Calculated properties

Crystal & System & Method & Remark & Result \\
\hline
TaN(100) (cubic, clean, distorted) & F atom (bonded to Ta of the surface; one of 2 alike) of reacted XeF2 (split into Xe (on Ta) and 2 × F (on Ta)), at a coverage of 0.65/nm² & r2SCAN+rVV10 & the thin slab distorts; the surface is metastable, as it has a lower form; other products may be lower & bond length F-Ta (to the surface) 1.92 Å; height above the adsorbate-free surface's top heavy atom 1.4 Å \\
bare NiAl(110) & F atom (bonded to Ta; one of 3 alike) of intact adsorbed TaF5, coverage 1.08 per nm² & r2SCAN+rVV10 & - & bond length F-Ta 1.86 Å; height above the adsorbate-free surface's top heavy atom 2.9 Å \\